[EAM (force field)] tetragonal Ag1 Ti2 (I4/mmm), (0 0 1) facet, 17.8 Å thick film: surface energy = 1.7 J/m2
[r2SCAN+D3(BJ)] Li2ClF (P4/mmm), (110) surface, 7.1 Å film: surface energy = 0.1 J/m2
[DFT-PBEsol] B31 NiSi, (0 0 1) facet, 8.3 Å thick film: surface energy = 2.1 J/m2
[DFT-PBEsol] tetragonal As5 Ga3 In2 (I-4m2), (1 0 0) facet, 8.2 Å thick film: surface energy = 0.6 J/m2
[DFT-PBEsol] orthorhombic S1 Sn1 (Pnma), (1 1 0) facet, 7.5 Å thick film: surface energy = 0.4 J/m2
[DFT-PBE] orthorhombic C1 N2 Ta3 (Amm2), (0 1 0) facet, 13.8 Å thick film: surface energy = 3.0 J/m2
[DFT-PBE] β-Ge3N4 (P63/m), (0001) facet, 7.7 Å thick film (remark: doubtful: it includes the strain energy of another functional's geometry): surface energy = 1.9 J/m2
[DFT-PBE] orthorhombic NiGe (Pnma), (0 1 0) facet, 6.9 Å thick film (remark: doubtful: it includes the strain energy of another functional's geometry): surface energy = 1.4 J/m2